Computed values

Compound & Space group & System & Method & Result \\
\hline
MgTi8O6 & P2/m & - & r²SCAN & volume 12.1 Å³ per atom \\
Y2Sc4WN8 & C2/m & - & r²SCAN & shear modulus 135 GPa; Young's modulus 326 GPa \\
paraelectric antimony sulfoiodide & - & tin dopant on an antimony site & derived from HSE06, and from the study of a defect (r2SCAN+rVV10, against HSE06's band edges, with one trapped carrier's self-interaction removed) & distance of the dopant's acceptor level from the nearer band edge 0.71 eV \\
YGaN2 & Pna21 & (320) surface & r²SCAN & surface energy 1.39 J/m² \\